Q: What does PBEsol give for CsRbSn2O3 (space group R-3m)?
A: The lowest optical phonon at the zone centre (negative if imaginary) is 45.05 cm⁻¹.

Q: What does PET-OMat-S+D3(BJ) (machine-learned potential) give for GaAl4N5 (space group I4/m)?
A: The lowest optical phonon at the zone centre (negative if imaginary) is 232.3 cm⁻¹, the mean lattice thermal conductivity at 300 K is 27.93 W/(m K), the lattice thermal conductivity across the c axis at 300 K is 26.35 W/(m K), the lattice thermal conductivity along the c axis at 300 K is 31.11 W/(m K) and the mean lattice thermal conductivity at 300 K with a single isotope of each element is 28.14 W/(m K).

Q: What does r2SCAN give for Cu2Ga2SO3 (space group Cm) (keeping the Cu2In2SO3 lattice)?
A: The lowest optical phonon at the zone centre (negative if imaginary) is -96.48 cm⁻¹.

Q: What does r2SCAN give for Cu3Sn (space group P6_3/mmc) (+0.75% shear, axes [1-100] and [11-20])?
A: The lowest optical phonon at the zone centre (negative if imaginary) is 85.61 cm⁻¹.

Q: What does r2SCAN give for LiSc2O3H (space group Immm)?
A: The lowest optical phonon at the zone centre (negative if imaginary) is -52.19 cm⁻¹.

Q: What does MACE-MPA-0 (machine-learned potential) give for In3PAs2 (space group I4/mmm)?
A: The lowest optical phonon at the zone centre (negative if imaginary) is 31.15 cm⁻¹.

Q: What does LDA give for RhBr3 (space group C2/m) (at 1 GPa)?
A: The lowest optical phonon at the zone centre (negative if imaginary) is 74.08 cm⁻¹.

Q: What does PET-MAD-S 1.6+D3(BJ) (machine-learned potential) give for Ta3Nb3As3Sb2P (space group C2) ((001) plane strained biaxially by -1.5%)?
A: The lowest optical phonon at the zone centre (negative if imaginary) is 84.38 cm⁻¹.

Q: What does PBEsol give for LiCu2BiS4 (space group I-42m) ((001) plane strained biaxially by +0.75%)?
A: The lowest optical phonon at the zone centre (negative if imaginary) is 66.80 cm⁻¹.

Task: estimate the PET-OMat-S (machine-learned potential) result for LiAgGa2Te4 (space group I-4).
Answer: lowest optical phonon at the zone centre (negative if imaginary) 36.58 cm⁻¹

Q: What does r2SCAN give for chalcopyrite zinc tin nitride (space group I-42d) (at a pressure of 5 GPa)?
A: The lowest optical phonon at the zone centre (negative if imaginary) is 140.4 cm⁻¹.

Q: What does PBEsol give for ZrCu2Pb2 (space group I4/mmm) (keeping the ZrCu2Ge2 lattice)?
A: The lowest optical phonon at the zone centre (negative if imaginary) is -68.47 cm⁻¹.

Task: estimate the SevenNet-l3i5 (machine-learned potential) result for Hf2Mn3Fe (space group R-3m) (+2% strain along [0001], no Poisson relaxation).
Answer: lowest optical phonon at the zone centre (negative if imaginary) 97.72 cm⁻¹

Q: What does GFN1-xTB (tight binding) give for In5P2As3 (space group I-4m2)?
A: The lowest optical phonon at the zone centre (negative if imaginary) is 12.94 cm⁻¹.

Q: What does PET-OMAD-S+D3(BJ) (machine-learned potential) give for Mg2CdZnS4 (space group I-42m)?
A: The lowest optical phonon at the zone centre (negative if imaginary) is 71.45 cm⁻¹, the mean lattice thermal conductivity at 300 K is 7.512 W/(m K), the lattice thermal conductivity across the c axis at 300 K is 8.200 W/(m K), the lattice thermal conductivity along the c axis at 300 K is 6.136 W/(m K) and the mean lattice thermal conductivity at 300 K with a single isotope of each element is 7.698 W/(m K).

Q: What does r2SCAN give for Co2PtNi2 (space group C2/m)?
A: The lowest optical phonon at the zone centre (negative if imaginary) is 144.5 cm⁻¹.